DFT results

## Ti3V, (110) film, about 11 Å thick
PBEsol results
remark: doubtful: the average over energy may be far from the value at the Fermi level itself, and can even change the other way
density of states within about 0.2 eV of the Fermi level: 1.443 states/eV per atom

## GePt2SrZn (I-4m2), (100) face, 6.5 Å film
HISS results
calculated band gap: 0.00 eV

## YZrAs, (100) film, about 8 Å thick (on the ordered crystal's own axes), with Er for the outermost Y
PBEsol results
density of states within about 0.2 eV of the Fermi level: 1.947 states/eV per atom
spin polarisation near the Fermi level: -49.32 %
largest spin moment on one atom: 2.394 μB

## Al2Pd (Fm-3m), substitutional platinum on the palladium site, 6.25% Pt
LDA+SOC results
remark: doubtful
density of states within about 0.4 eV of the Fermi level: 0.343 states/eV per atom

## YNpSb2 (P4/mmm), Zr substituting for Np, 1 in 8
PBEsol results
density of states within about 0.4 eV of the Fermi level: 1.711 states/eV per atom
spin polarisation near the Fermi level: 87.61 %
net spin moment of the cell: 27.7 μB
largest spin moment on one atom: 3.632 μB

## BaCu2Mg (P6_3/mmc), (11-20) face, 9.0 Å film
SOGGA results
density of states within about 0.2 eV of the Fermi level: 0.587 states/eV per atom

## Al3CuLa3Pd2 (P-62m), (10-10) face, 12.5 Å film
r2SCAN+SOC results
density of states within about 0.2 eV of the Fermi level: 0.650 states/eV per atom

## AsGe2La6Te3 (P-1), neutral tellurium vacancy (site 2 of 2), 36-atom cell
r2SCAN results
density of states within about 0.4 eV of the Fermi level: 0.369 states/eV per atom

## Al3AuGa3La (P4mm)
WC results
remark: doubtful: it includes the strain energy of another functional's geometry
formation energy: -0.43 eV per atom

## AlN4ScSnZn (Pm)
PET-OMat-S (machine-learned potential) results
volume: 13.2 Å³ per atom

## As2O3 (P2_1), sheet, 1 layer
rVV10 results
cleavage energy: 0.34 J/m²

## Nb2NiSi2 (Immm), neutral antisite nickel on the niobium sublattice, 35-atom cell
HSEsol results
density of states within about 0.4 eV of the Fermi level: 0.278 states/eV per atom

## Hg3Se4Sn (I-42m)
r2SCAN results
lattice constant a: 6.330 Å
lattice constant c: 12.60 Å

## YSc2Te4 (C2/m), (001) surface, 6.4 Å film
PBEsol results
density of states within about 0.2 eV of the Fermi level: 0.639 states/eV per atom

## AlC2Nb4Si (P-6m2), (11-20) face, 7.8 Å film
MS1 results
calculated band gap: 0.00 eV

## ordered PtSe1.6Te0.4 (P-3m1), neutral platinum vacancy (site 2 of 3), 45-atom cell, from the pure elements
rVV10 results
formation energy: 1.78 eV

## Ru2Si2Yb (I4/mmm), (100) face, 4.1 Å film
BEEF-vdW results
work function: 4.39 eV

## Al2CaGePd (Fmm2)
PBEsol results
volume: 18.7 Å³ per atom

## In2O5V (Cmcm), (001) face, 10.3 Å film
MVS results
largest spin moment on one atom: 0.982 μB

## ScMoB2 (Amm2), (010) surface, 6.5 Å film
HSE06 results
calculated band gap: 0.00 eV

## Ga3La2Pt4Y (C222), neutral platinum vacancy (site 3 of 3), 30-atom cell, from the pure elements
HSE06 results
remark: doubtful: it includes the strain energy of another functional's geometry
formation energy: 2.65 eV

## Sc4AsSe4 (I4/m)
PBEsol results
volume: 21.5 Å³ per atom

## Ag7Au2Ga2 (C2/m), (110) face, 9.3 Å film
HISS results
density of states within about 0.2 eV of the Fermi level: 0.269 states/eV per atom

## ordered Sr2Sb0.5As0.5 (P4/mmm), substitutional barium on the strontium site, 1 in 16
WC results
density of states within about 0.4 eV of the Fermi level: 1.002 states/eV per atom